Computed values

1. WF$_5$(H$_2$O)⁻ (aq), octahedral coordination, spin triplet: B3LYP-D4/C-PCM with 12 explicit outer waters W–F bond length (avg.) 1.980 Å, average tungsten–water bond length 2.114 Å, number of hydrogen bonds donated to outer-sphere water molecules 2, number of H-bonds accepted from outer-shell waters 6